Compound	Symmetry	Functional	Lattice constant a [Å]	ρ [g/cm3]	Average distance from each atom to its closest neighbor [Å]	Shortest Na nearest-neighbour distance [Å]	First-shell Na bond distance (max.) [Å]
BaBiNaO6Ti	F-43m, no. 216	r2SCAN	8.096	6.424	2.154	2.863	2.863